Simulation summary

Within r2SCAN+SOC, Ta substituting for Cu in LaCuO3 (space group R-3c) (1 in 8) is found to have an electronic density of states near the Fermi level (within about 0.4 eV) of 0.254 states/eV per atom. Within DFT-HSE06, a V_Co⁰ center in MoCoNi₂ intermetallic (space group I4/mmm, #139) (36 atoms per supercell, pure elements as reference) (remark: doubtful: it includes the strain energy of another functional's geometry) is found to have a defect formation enthalpy ΔH_f of 0.48 eV. Within optPBE-vdW, the (112̄0) facet of hafnium niobium nitride (Hf₃NbN₄) (space group R3̄m, #166) (t_film = 7.9 Å) (remark: doubtful: it includes the strain energy of another functional's geometry) is found to have a surface formation energy of 2.75 J m⁻². Within DFT-r2SCAN, potassium palladium selenide (K₂Pd₃Se₄) (space group Fmmm, #69) is found to have an electron effective mass m* of 0.60 m0. Within DFT-PBEsol, a Ga_Ge center (site 3 of 5) in SnGe₅S₃Te₃ (space group P1, #1) (site fraction 1/10) is found to have a lattice parameter a of 4.115 Å, a unit-cell parameter b of 6.906 Å, a unit cell dimension c of 10.71 Å, a mean shortest interatomic distance from the doping site of 2.630 Å and a relative variation of the volume per atom of -1.003 %. The (010) surface of BaCu2Sb2Se6 (space group P-1) (20.4 Å film) was studied in DFT-PBEsol, where its conduction band minimum below the vacuum level equals 4.88 eV. Within DFT-PBEsol, the (001) surface of HfPd4Au4 (space group I4/mmm) (5.8 Å film) is found to have a surface formation energy of 1.85 J m⁻². A Pt_Ir center in IrRhCoAl₃ intermetallic (space group P4mm, #99) (site fraction 1/4) was studied in DFT-r2SCAN, where its electronic density of states near the Fermi level (within about 0.4 eV) equals 0.252 states/eV per atom, its spin polarization ratio near the Fermi energy equals 37.13 %, its net magnetic moment of the simulation cell (spin only) equals 2.546 μ_B and its highest spin moment of any atom equals 0.938 μ_B.